[r2SCAN+rVV10 with independent particles and HSE06's gap, at long wavelengths] gamma-InSe, gap: HSE06, wavelength: 589, thickness: 500: index of refraction n(λ → ∞) at the independent-particle level = 2.75, long-wavelength birefringence in the independent-particle approximation = 0.181
[PBEsol, harmonic] LiNi3O4 (I4/mmm): minimum PBEsol ω_opt at Γ (< 0 if imaginary) = 186 cm^-1, PBEsol wavenumber of the highest mode at q = 0 with no LO-TO correction = 541 cm^-1, lowest phonon frequency at cell-doubling q-points (PBEsol, negative if imaginary) = 117 cm^-1, PBEsol minimum phonon frequency ω_min (negative if imaginary, otherwise set to 0) = 0 cm^-1, PBEsol highest phonon frequency ω_max = 543 cm^-1, mean vibrational frequency calculated with the PBEsol functional = 314 cm^-1
[DFT (r2SCAN)] ZnIn2Te4 (I-4): ρ_calc = 5.56 g cm⁻³, energy relative to competing phases = -23 meV atom⁻¹, E_coh = 2.70 eV atom⁻¹; vs expt.: density 5.83 g/cm³ (defect chalcopyrite)
[r2SCAN+rVV10] HgVO3 (P-1): energy relative to competing phases = -22 meV atom⁻¹
[DFT (r2SCAN)] CdP4 (P2_1/c): ρ_calc = 3.79 g cm⁻³, E_coh = 3.06 eV atom⁻¹; vs expt.: density 3.9 g/cm³ (monoclinic)
[r2SCAN+rVV10] K2InTaSe4 (I-42m): net magnetic moment μ = 0.00 μ_B/atom
[r2SCAN+rVV10] BaCuScTe3 (Cmcm): calculated band gap = 0.42 eV
[DFT (r2SCAN)] K2VOF5 (I4mm): calculated Kane parameter Ep for the transition across the lowest direct bandgap = 0.00 eV
[DFT (r2SCAN)] Zn4P5I (I-4): V/N = 20.9 Å³ per atom
[DFT (r2SCAN)] Bi2HfWO8 (C2): ΔHf = -2.17 eV atom⁻¹
[DFT (r2SCAN)] SrPtO3 (Cmcm): V/N = 12.5 Å³ per atom
[HSE06+D3] BaCdS2 (Pnma): ΔHf = -1.62 eV atom⁻¹